Within r²SCAN with independent particles and HSE06's gap, where absorption reaches 1 per μm, ordered chalcopyrite ZnSnP2 (on the r2SCAN structure) is found to have a calculated optical gap of 1.72 eV. In the lab, it shows a band gap of 1.62 eV.

Cu2CdSiS4 (Pmn21) (on the r2SCAN structure) was studied in r²SCAN with independent particles and HSE06's gap, where absorption reaches 1 per μm, where its calculated optical gap equals 2.51 eV. Measurements on it find a band gap of 2.45 eV (orthorhombic).

perovskite KZnF3 (Pm-3m) (on the r2SCAN structure) was studied in r²SCAN with independent particles and HSE06's gap, where absorption reaches 1 per μm (remark: by direct transitions alone, 1.71 eV above the indirect gap), where its calculated optical gap equals 8.07 eV.

zinc-blende MgS (on the r2SCAN structure) was studied in r²SCAN with independent particles and HSE06's gap, where absorption reaches 1 per μm, where its calculated optical gap equals 4.54 eV.